- BaMgGa3 (I-4m2), (100) surface, 13.5 Å film: HISS density of electronic states g(E) within roughly 0.2 eV on either side of the Fermi level 0.368 states/eV per atom
- monoclinic K2IrCl2Br4(001) slab (C2/m, monoclinic), t_film = 5.8 Å: PBEsol work function φ 5.78 eV
- tetragonal Zr2PdAu (P4/mmm, tetragonal), Cd_Au, substituted fraction x = 1/8: r2SCAN+SOC density of electronic states g(E) within roughly 0.4 eV on either side of the Fermi level 0.961 states/eV per atom
- cubic MnRuCoSi (F-43m, cubic): TM (remark: doubtful: it includes the strain energy of another functional's geometry) formation energy from the elements -0.52 eV per atom
- orthorhombic ordered In0.75Ga0.25As (Pmm2, orthorhombic), neutral Vac_Ga, cell size N_atoms = 32: vdW-DF-cx calculated energy separation between the highest filled and lowest empty states 0.000 eV
- trigonal InMnVF6(11-20) slab (P312, trigonal), t_film = 5.5 Å: PBEsol+U maximum spin magnetic moment on a single atom 4.699 μ_B
- tetragonal LaScV2O8 (I-4m2, tetragonal): r2SCAN isotropic shear modulus μ (Hill approximation) 44.45 GPa, Hill Young's modulus EH 119.8 GPa, formation energy referenced to the I41/amd phases of LaVO4 and ScVO4 62.72 meV per atom, ν_VRH 0.347, longitudinal sound speed in the polycrystalline material 6.687 km/s, isotropic aggregate VS 3.237 km/s
- KMgSbCl6 (P312), (11-20) surface, 6.7 Å film: HISS calculated direct gap Eg,dir 5.281 eV
- Nb4WC2N3 (P-6m2), Hf substituting for W, 1 in 4: PBEsol ΔE_sub -2.50 eV
- post-perovskite calcium iridate(110) slab, t_film = 6.0 Å: BLYP work function φ 4.08 eV
- orthorhombic Ti6Mo2AlCo3 (Cmmm, orthorhombic): EAM (force field) isotropic shear modulus μ (Hill approximation) 37.33 GPa, Hill Young's modulus EH 101.8 GPa, max. Γ phonon freq. (computed cell) 316.1 cm⁻¹, formation energy referenced to the Cmmm phases of Ti3MoAl2 and Ti3MoCo2 8.846 meV per atom, ν_VRH 0.364, longitudinal sound speed in the polycrystalline material 5.379 km/s
- LiBH4 (Ama2), neutral Cu interstitial, 48-atom cell: r2SCAN (remark: doubtful) calculated largest energy gap near the Fermi level 1.935 eV
- orthorhombic InGaNAs (Pmm2, orthorhombic): HSE12s density of electronic states g(E) within roughly 0.4 eV on either side of the Fermi level 0.104 states/eV per atom
- Mn3Ga2Al (Cmmm), (100) surface, 3.8 Å film: PBEsol+DMFT calculated band gap 0.00 eV
- monoclinic ordered Ba0.5Sr1.5SH2 (Cm, monoclinic): PET-MAD-S 1.6 (machine-learned potential) V/N 22.1 Å^3/atom
- triclinic Sc3Pt7Si4 (P-1, triclinic), Nb_Sc (16-fold site), substituted fraction x = 1/6: r2SCAN+rVV10+SOC density of electronic states g(E) within roughly 0.4 eV on either side of the Fermi level 0.461 states/eV per atom